DFT results

We ran MACE-MPA-0 (machine-learned potential) on tetragonal Ba2IrO4 (No. 139) (under uniaxial strain of -1% in the [110] direction) (remark: without LO-TO splitting) and found that its highest optical phonon frequency at Γ is 495 1/cm.